DFT-r2SCAN run on ordered Zr0.25Hf0.75O2 [P2/m] finished: theoretical E_g = 4.33 eV